Sr2SnAs2 in P4/mbm, tetragonal
functional: r2SCAN+rVV10
DOS at the Fermi level: 0.43 per eV per atom

FeGeO in Amm2, orthorhombic
functional: r2SCAN meta-GGA
DOS at the Fermi level: 0.27 per eV per atom